r²SCAN+rVV10 gives iodine pentachloride (space group Pm) a real part ε1 of the complex permittivity for 633 nm light of 2.7 and an ε2 at 633 nm of 1.8.
DFT (r2SCAN) predicts that Rh4AlSi3 (space group R3) has a real part ε1 of the complex permittivity for 633 nm light of 9.3 and an ε2 at 633 nm of 12.
DFT (r2SCAN) gives ZnAgBa2 (space group Amm2) a real part ε1 of the complex permittivity for 633 nm light of -7.4 and an ε2 at 633 nm of 7.3.
r²SCAN+rVV10 predicts that RbYAuTe3 (space group Cmcm) has a real part ε1 of the complex permittivity for 633 nm light of 5.3 and an ε2 at 633 nm of 1.5.
r²SCAN+rVV10 predicts that Ba2RhPtBi4 (space group Amm2) has a real part ε1 of the complex permittivity for 633 nm light of -0.92 and an ε2 at 633 nm of 14.
DFT (r2SCAN) predicts that Al4PdSc5 (space group P4/mmm) has a real part ε1 of the complex permittivity for 633 nm light of -2.1 and an ε2 at 633 nm of 26.
r²SCAN+rVV10 gives zinc-blende gallium bismuthide (space group F-43m) a real part ε1 of the complex permittivity for 633 nm light of 6.4 and an ε2 at 633 nm of 14.
DFT (r2SCAN) predicts that Al4GaAg3 (space group Pmn2_1) has a real part ε1 of the complex permittivity for 633 nm light of -27 and an ε2 at 633 nm of 31.
DFT (r2SCAN) gives AuMg2Ge (space group P4/mmm) a real part ε1 of the complex permittivity for 633 nm light of -24 and an ε2 at 633 nm of 6.1.
DFT (r2SCAN) predicts that LaNiAuSn2 (space group P4/nmm) has a real part ε1 of the complex permittivity for 633 nm light of 0.13 and an ε2 at 633 nm of 16.
DFT (r2SCAN) predicts that Heusler MnCo2Sb (space group Fm-3m) has a real part ε1 of the complex permittivity for 633 nm light of 19 and an ε2 at 633 nm of 6.4.
DFT (r2SCAN) gives InPd2Er2 (space group P4/mbm) a real part ε1 of the complex permittivity for 633 nm light of -3.0 and an ε2 at 633 nm of 13.
DFT (r2SCAN) gives RuNbSrAs2 (space group I-4m2) a real part ε1 of the complex permittivity for 633 nm light of 4.6 and an ε2 at 633 nm of 16.
DFT (r2SCAN) gives SnZnAg3 (space group P2_1/m) a real part ε1 of the complex permittivity for 633 nm light of -16 and an ε2 at 633 nm of 14.
r²SCAN+rVV10 gives GeTe2 (space group C2/c) a real part ε1 of the complex permittivity for 633 nm light of 9.1 and an ε2 at 633 nm of 7.7.
DFT (r2SCAN) gives GaZnMg2 (space group P4/mmm) a real part ε1 of the complex permittivity for 633 nm light of -19 and an ε2 at 633 nm of 12.
DFT (r2SCAN) gives Ti2Mg (space group I4/mmm) a real part ε1 of the complex permittivity for 633 nm light of 1.1 and an ε2 at 633 nm of 25.
DFT (r2SCAN) predicts that W6Nb5Ta (space group Immm) has a real part ε1 of the complex permittivity for 633 nm light of -4.6 and an ε2 at 633 nm of 18.
DFT (r2SCAN) predicts that KMnTc2O8 (space group P-3m1) has a real part ε1 of the complex permittivity for 633 nm light of 3.2 and an ε2 at 633 nm of 3.5.
DFT (r2SCAN) predicts that SnPt6Pd (space group P4/mmm) has a real part ε1 of the complex permittivity for 633 nm light of -8.3 and an ε2 at 633 nm of 25.
r²SCAN+rVV10 predicts that Mo6CaTe8 (space group R-3) has a real part ε1 of the complex permittivity for 633 nm light of 19 and an ε2 at 633 nm of 11.
DFT (r2SCAN) predicts that Au2YSb (space group R3m) has a real part ε1 of the complex permittivity for 633 nm light of 5.1 and an ε2 at 633 nm of 24.
DFT (r2SCAN) gives GaRhRuV (space group P4mm) a real part ε1 of the complex permittivity for 633 nm light of 13 and an ε2 at 633 nm of 28.
DFT (r2SCAN) gives Al4Zn4Sr3 (space group I-43m) a real part ε1 of the complex permittivity for 633 nm light of -6.0 and an ε2 at 633 nm of 23.